First-principles data

Formula & Space group & System & Functional & Remark & Isotropic ⁶⁹Ga hyperfine coupling a [MHz] & Axial ⁶⁹Ga hyperfine coupling b (A∥ = a + 2b) [MHz] \\
\hline
monoclinic Ga2O3 & - & defect pair of the oxygen vacancy and a lithium substitutional on gallium (V(O)–Li(Ga)), charge +2, spin 1, on the Ga site with 4 O at a mean 1.84 Å and the O site with 3 Ga at a mean 1.91 Å, about Cs symmetry, nucleus: Ga with 6 O at 1.94 to 2.12 Å, 3.45 Å from the atom with the most spin, mean of 2 alike & DD-PBE0 on HSE06 geometries & the isotropic part lacks core polarization & -5.95 & 0.22 \\
Si & - & defect pair of substitutional selenium and substitutional gallium (Se(Si)–Ga(Si)), charge 0, spin 1/2, about C3v symmetry, nucleus: Ga with 3 Si at 2.38 Å and 1 Se at 2.63 Å, part of the defect, 4.11 Å from the atom with the most spin & r²SCAN on HSE06 geometries & probably depends on the cell's size; the isotropic part lacks core polarization; in a test radical the isotropic part was over 25% off the all-electron value & 7.96 & 5.71 \\
wurtzite GaN & P63mc & K on Ga's site, charge -1, spin 1/2, about Cs symmetry, nucleus: Ga with 4 N at 1.94 to 1.95 Å, 3.27 Å from the atom with the most spin & DD-PBE0 on HSE06 geometries & the isotropic part lacks core polarization & -5.54 & 0.54 \\
GaAs & - & defect pair of a silicon substitutional on arsenic and an oxygen substitutional on arsenic (Si(As)–O(As)), charge -1, spin 1/2, about C1 symmetry, nucleus: Ga with 4 As at 2.44 to 2.46 Å, 4.03 Å from the atom with the most spin & DD-PBE0 on HSE06 geometries & this charge is never the stable one; the isotropic part lacks core polarization & 141 & 5.22 \\
ZnGaInO4 & P2/m & interstitial nitrogen atom (N(i)), Ga and Zn ordered in rows, charge 0, spin 1/2, about Cs symmetry, nucleus: Ga with 1 N at 1.91 Å and 4 O at 1.93 to 1.94 Å, 1.91 Å from the atom with the most spin & PBEsol on HSE06 geometries & the isotropic part lacks core polarization & -111 & 2.39 \\
GaP & - & defect pair of the phosphorus vacancy and a tellurium substitutional on phosphorus (V(P)–Te(P)), charge +1, spin 1/2, about C1 symmetry, nucleus: Ga with 2 P at 2.41 to 2.43 Å, 1 Ga at 2.70 Å and 1 Te at 2.89 Å, 3.46 Å from the atom with the most spin & PBEsol on HSE06 geometries & this charge is never the stable one; the isotropic part lacks core polarization & 213 & 14.9 \\
baddeleyite (ZrO2) & - & defect pair of a gallium substitutional on zirconium and a chlorine substitutional on oxygen (Ga(Zr)–Cl(O)), charge -1, spin 1/2, on the O site with 3 Zr at a mean 2.09 Å, about C1 symmetry, nucleus: Ga with 5 O at 1.90 to 2.11 Å and 1 Cl at 2.34 Å, part of the defect, 4.63 Å from the atom with the most spin & r²SCAN on HSE06 geometries & this charge is never the stable one; the isotropic part lacks core polarization; in a test radical the isotropic part was over 25% off the all-electron value & 3.41 & -0.09 \\
4H-SiC & - & defect pair of a gallium substitutional on silicon and a carbon-on-silicon antisite (Ga(Si)–C(Si)), 4H polytype, charge 0, spin 1/2, on the hexagonal site of Si and the quasi-cubic site of Si, about Cs symmetry, nucleus: Ga with 4 C at 1.97 to 2.20 Å, part of the defect, 2.2 Å from the atom with the most spin & r²SCAN on HSE06 geometries & the isotropic part lacks core polarization; in a test radical the isotropic part was over 25% off the all-electron value & -149 & 29.2 \\